Calculated properties

At the HSE06 level, La<sub>2</sub>C<sub>2</sub>As<sub>4</sub>ClF in Pm, no. 6 (at a pressure of 2 GPa) (remark: doubtful: the cell's symmetry or starting geometry may have kept it from a lower structure) shows a theoretical E<sub>g</sub> of 0.00 eV.
According to r2SCAN, Zr<sub>2</sub>NbRh<sub>2</sub> in Immm, no. 71 (in the unit cell of Zr<sub>2</sub>NbCo<sub>2</sub>) has a theoretical E<sub>g</sub> of 0.00 eV.